Formula & System & Theory & Remark & Thermodynamic charge transition level ε(+2/+1) relative to the valence band maximum of monolayer WSe₂ [eV] & Thermodynamic charge transition level ε(+2/0) relative to the valence band maximum of monolayer WSe₂ [eV] \\
\hline
V_O near the a-Al₂O₃/1L-WSe₂ interface & 4-coordinated site (all Al) in amorphous Al₂O₃, 5.8 Å away from interface 1 & HISS & one site in one model; one charge is only metastable; an unsure charge correction; a lower structure may be missing; the same calculation in HSE06 missed its lab check & 2.94 & 2.22 \\